Computed values

Calculations on TiNi6Al (space group Fm-3m, No. 225) with DFT-r2SCAN (remark: the magnetic order is undecided) yield a net spin moment of 0.1 Bohr magnetons per atom.
Calculations on Eu3SnI8 (space group P1, No. 1) with r²SCAN+rVV10 (remark: the magnetic order is undecided) yield a maximum on-site magnetic moment of 6.94 μB, a magnetization of 0.51 T and an energetic preference for ferromagnetism over the lowest-lying alternative ordering of 1 meV per magnetic atom.
With DFT-r2SCAN, we obtain for LaMoO3 (space group R-3c) a net spin moment of 0.0 Bohr magnetons per atom.
Calculations on AgBS3 (space group Cc, No. 9) with DFT-HSE06 yield a computed E_gap of 2.3 eV.